According to ωB97X-D3(BJ), gaseous Ta(allyl)Cl4⁻ (doublet, anion of: (allyl)tetrachlorotantalum) has a smallest Cl-Ta-allyl angle of 92 degrees and a largest Cl-Ta-allyl angle of 119 degrees.